Calculated properties

[r2SCAN+rVV10] otherwise hydrogen-covered germanium (110) surface, reaction Ga(CH3)2* + H* → GaCH3* + CH4(g) (elimination from an adsorbed fragment; the group's CH3 leaves with the other site's H) at two bonded surface atoms (Ge-Ga(CH3)2 and Ge-H), 1.36 nm² surface cell: TS distance between the C and H atoms that become bonded = 1.45 Å, R(Ga-C) in the transition-state geometry, bond broken = 2.19 Å, R(Ge-H) in the transition-state geometry, bond broken = 1.85 Å, lower bound on ν_imag at the transition state = 1163 cm^-1
[r2SCAN] N vacancy with 2 H atoms added near the interface between Si3N4 and the polar faces of Al0.25Ga0.75N, 1.4 Å deep in Al0.25Ga0.75N, measured from interface 1, its cation face (0001) adjoining Si3N4 (remark: one site in one model; shallow levels aren't counted; the passivant doesn't stay bonded at the defect; its depth differs with its charge): energetically favoured charge state with EF at the top of the Al0.25Ga0.75N valence band = 3 e, favored charge state under n-type-limit conditions, EF = EC of Al0.25Ga0.75N = 1 e
[r2SCAN] luzonite Ga3AlAs4, tantalum on the aluminum site, ordered alloy (remark: the spin is unsure): number of unpaired electrons per defect of charge +2 = 0.0, number of unpaired electrons per defect of charge +1 = 1, number of unpaired electrons per defect of charge 0 = 2, m_loc(Ta), q = +1, PAW-sphere projection = 0.64 μB, m_loc(Ta), q = 0, PAW-sphere projection = 1.17 μB
[r2SCAN] HfC [Fm-3m], Ca migration by the vacancy mechanism, on Hf's site, paired with a vacancy of Hf, rich limits set by the pure elements or spontaneous vacancies, ignoring other compounds (remark: this method missed its lab check; an upper bound; a lower path may be missing; diffusion in real samples may be far faster): Q with thermal equilibrium vacancies (Hf-rich limit) = 11.89 eV, Q with thermal equilibrium vacancies (C-rich limit) = 10.45 eV
[PBEsol on HSE06 geometries] wurtzite GaN, molybdenum on the gallium site, charge +1, spin 1, about C3v symmetry, nucleus: Ga with 4 N at 1.93 to 1.98 Å, 3.24 Å from the atom with the most spin, mean of 6 alike (remark: the isotropic part lacks core polarization): Fermi contact term for ⁶⁹Ga = 53.1 MHz, axial hyperfine coupling constant b of ⁶⁹Ga (with A∥ = a + 2b) = 2.68 MHz
[r2SCAN+rVV10] initially bare Ru(10-10), after adsorbing 13.1 N per nm², 0.92 nm² cell (remark: a rebuilt layer, which a real surface needn't reach; r2SCAN+rVV10's magnetism here may be an artefact): number of back bonds broken in the simulation cell = 32
[r2SCAN on r2SCAN+rVV10 geometries] hydroxylated (-111) facet of m-HfO2 bearing 2.3 terminal and 2.3 bridging OH groups plus 2.3 adsorbed H2O per nm², In atom (in C2H6In; bonded to 2 C, and to 2 O of the surface) of the adsorbed product of the step O-H* + InMe3 → O-InMe2* + CH4, adsorbate coverage of 0.76 per nm² (remark: the product may have lower forms): ground-state QTAIM charge of In = 1.44 e, final-state Bader charge of In, including the core-hole charge = 1.84 e, screening electrons gained by the adsorbate with the core hole (Bader count, which overstates charge transfer) = 0.21
[HSE06] HfZrO4 [Pc], defect pair of nitrogen on the oxygen site and aluminum on the zirconium site, polar orthorhombic phase, Hf and Zr in alternate (001) planes, charge +1, spin 1/2, on the O site with 1 Hf and 2 Zr at a mean 2.11 Å, about C1 symmetry, nucleus: Zr with 7 O at 2.09 to 2.31 Å, 3.13 Å from the atom with the most spin (remark: the isotropic part lacks core polarization): ⁹¹Zr anisotropic hyperfine coupling constant b (A∥ = a + 2b) = -2.35 MHz
[LC-ωPBE-D3(BJ)/SMD//B3LYP-D4] cleavage of the Zn–O bond of the Zn(OH)(H2O)2–OSn(OH)3 cluster by HCl in aqueous solution (model of In, Ga, Zn or Sn oxide, e.g. IGZO or ITO), explicit solvation by 3 extra waters, 1 molar etchant in preassociated form, bond from metal to entering group formed first (remark: this method missed its lab check; the change with temperature is unreliable; the metal has fewer neighbors than in many solids, so may react far more easily than its film; the metal may hold too few waters; ωB97M-V's barriers on metals are below measured ones; forms with a further bridge, which can be much lower, were left out): log10 k (Eyring, per bond, k in s⁻¹, 80 °C, 1 M preassociated etchant) = 8.0
[RPBE on r2SCAN geometries] TaN [P-62m], Au migration by the vacancy mechanism, on Ta's site, paired with a vacancy of Ta, rich limits set by the pure elements or spontaneous vacancies, ignoring other compounds (remark: the same calculation in r2SCAN missed its lab check; may not be converged with the cell's size; diffusion in real samples may be far faster): Q with thermal equilibrium vacancies (Ta-rich limit) = 5.82 eV, Q with thermal equilibrium vacancies (N-rich limit) = 3.85 eV
[r2SCAN ΔSCF on r2SCAN+rVV10 geometries] bare AlN(10-10), N atom (in H7NSi3; bonded to 3 Si) of reacted trisilylamine (split into H7NSi3 (on N) and 2 × H (on Al)), coverage 1.08 per nm² (remark: not checked against measurements; other products may be lower): nitrogen 1s core-electron binding energy shift (ΔCEBE) from N bonded to 3 Si in gaseous SiH3(NSi2H6) = -0.86 eV, initial-state N 1s chemical shift referenced to N bonded to 3 Si atoms in the free SiH3(NSi2H6) molecule = 0.49 eV, screening contribution to the N 1s binding energy shift with respect to N bound to 3 Si atoms in gaseous SiH3(NSi2H6) = -1.35 eV
[HISS] MgO [Fm-3m], rhodium on the magnesium site, total magnetic moment 0 μB for q = +1 and 1 μB for q = 0: total mass-weighted distortion ΔQ (+1/0) = 1.57 amu^½ Å, largest single-atom relaxation between charge states +1 and 0 = 0.22 Å